* self-trapped holes (a peroxide at charge +2) in amorphous In-Ga-Zn oxide (In:Ga:Zn = 4:2:3): DD-PBE0 (remark: a learned potential made the glass; not checked against measurements, and a related check on crystals missed) standard deviation of the transition level ε(+2/0) over sites at the valence band maximum 0.17 eV, site-to-site spread (1σ) in the +2/0 transition level above E_v for sites at the top of the valence band 0.15 eV